First-principles data

CaFeRuSiP [#44]
functional: revTPSS
density of states within about 0.4 eV of the Fermi level: 0.641 states/eV per atom

La10In3Sb3 [#189], neutral antimony self-interstitial, 32-atom supercell
functional: DFT-HSE06
density of states within about 0.4 eV of the Fermi level: 0.825 states/eV per atom

In2SnBi2 [#12]
functional: DFT-r2SCAN
remark: doubtful
density of states within about 0.4 eV of the Fermi level: 0.378 states/eV per atom

L12 Pt3Ag [Pm-3m]
functional: DFT (LDA)
density of states within about 0.4 eV of the Fermi level: 0.857 states/eV per atom

L12 FePd3 [Pm-3m], Pt substituting for Fe, 1 in 8
functional: DFT-r2SCAN
density of states within about 0.4 eV of the Fermi level: 0.750 states/eV per atom
spin polarisation near the Fermi level: -43.82 %
net spin moment of the cell: 31.43 μB
largest spin moment on one atom: 3.586 μB

Pd2Ni12Ge7 [#174], neutral vacant germanium site (site 1 of 3), 42-atom supercell
functional: DFT-r2SCAN
density of states within about 0.4 eV of the Fermi level: 0.553 states/eV per atom

MoPd6Zn [#123], niobium-on-molybdenum substitution, 1 out of 4
functional: DFT-PBEsol
density of states within about 0.4 eV of the Fermi level: 0.586 states/eV per atom

Fe2Ni9Cu [#123]
functional: DFT-PBEsol
density of states within about 0.4 eV of the Fermi level: 0.929 states/eV per atom
spin polarisation near the Fermi level: -52.32 %
largest spin moment on one atom: 2.799 μB

HfFeAl5 [#123], cobalt-on-iron substitution, 1 out of 4
functional: DFT-PBEsol
density of states within about 0.4 eV of the Fermi level: 0.383 states/eV per atom

Cr3GeC [#63]
functional: DFT-r2SCAN
density of states within about 0.4 eV of the Fermi level: 0.585 states/eV per atom
spin polarisation near the Fermi level: 12.70 %
largest spin moment on one atom: 1.645 μB

ordered Ge1.75Si1.25C [#1], phosphorus-on-carbon substitution (site 1 of 4), 1 out of 8
functional: DFT-HSE06
density of states within about 0.4 eV of the Fermi level: 0.116 states/eV per atom

SrPt5Sb [#2], neutral platinum on the antimony site, 42-atom supercell
functional: DFT-HSE06
density of states within about 0.4 eV of the Fermi level: 0.557 states/eV per atom

Rh2CoAl4 [#123], neutral vacant aluminum site, 28-atom supercell
functional: optB86b-vdW
density of states within about 0.4 eV of the Fermi level: 0.409 states/eV per atom

La3Au2Ag3 [#189], neutral hydrogen interstitial, 24-atom supercell
functional: DFT-HSE06
density of states within about 0.4 eV of the Fermi level: 0.571 states/eV per atom

WTi2SnS8 [#12], neutral tin on the titanium site, 36-atom supercell
functional: DFT-PBEsol
density of states within about 0.4 eV of the Fermi level: 0.353 states/eV per atom

Hf9In2Al [#123]
functional: HSEsol
density of states within about 0.4 eV of the Fermi level: 0.656 states/eV per atom